First-principles data

Calculations on VP2 (C2/m) (+1.6% uniaxial strain along [001]) with r2SCAN yield a longest V bond length in the first coordination shell of 3.102 Å and a mean ε_trans of -0.287 %.
Calculations on V3B4 (No. 71) (uniaxially strained by -1% along [100]) with r2SCAN yield a longest V bond length in the first coordination shell of 2.355 Å and a mean ε_trans of 0.176 %.
With r2SCAN, we obtain for V2Rh3 (No. 71) (P = 4 GPa) a longest V bond length in the first coordination shell of 2.919 Å and a volumetric strain of -1.527 %.
Calculations on MgLiVO4 (No. 63) (P = 2.5 GPa) with HSE06 yield a longest V bond length in the first coordination shell of 1.732 Å and a volumetric strain of -2.271 %.
With HSE06, we obtain for Ca5VO6 (No. 12) (uniaxially strained by +1% along [010]) (remark: not the ground state) a longest V bond length in the first coordination shell of 2.293 Å and a mean ε_trans of -0.224 %.